According to GLLB-SC, CNa₂O₃ in C2/m (+1% biaxial strain in the (010) plane) (remark: doubtful) has a hole effective mass (harmonic mean over directions) of 3.445 m₀.

According to GGA-PBE, ordered PbZr₀.₅Ti₀.₅O₃ in P4mm (-3.6% biaxial strain in the (100) plane) has a crystal density of 7.906 g cm⁻³, an average distance from each atom to its closest neighbor of 2.065 Å, a shortest Pb nearest-neighbour distance of 2.479 Å, a longest Pb–X distance (X = first-shell neighbor) of 2.557 Å and a strain along the (100) plane normal of 2.873 %.